Calculated properties

the aqueous oxidation of the Si-B bond of SiH2(OH)-BH3⁻ (a cluster model of boron-doped silicon) by H2SO5, 3 further explicit waters, etchant at 1 mol/L, its parts already together, multistep oxidation
functional: ωB97M-V/C-PCM//B3LYP-D4
remark: this method missed its lab check; probably too high, as this functional overestimates saddles with a long O-O bond
Gibbs energy of the fourth transition state relative to the separated reactants (B-O forms, Si-B breaks, O-O breaks and 2 H transfers, 25 °C): 53.0 kJ/mol

HF₂⁻ attack on a TaO(OH)₂-OTaO(OH)₂ cluster representing Ta₂O₅ with Ta–O bond rupture in aqueous medium, 6 additional explicit waters, etchant concentration 1 mol/L, via initial coordination of the entering group to the metal
functional: ωB97M-V/SMD//B3LYP-D4
remark: this method missed its lab check; no saddle was found, so a constrained structure stands in for it; includes the metal's uptake of water; the metal may hold too few waters; forms with a further bridge, which can be much lower, were left out
Gibbs energy of the fourth transition state relative to the separated reactants (Ta-O breaks, 25 °C): -104.2 kJ/mol